At the DFT (r2SCAN) level, a neutral H interstitial in V3NiO8 [C2] (24-atom cell, from the pure elements) (remark: doubtful: it includes the strain energy of another functional's geometry) shows a formation energy of 0.02 eV.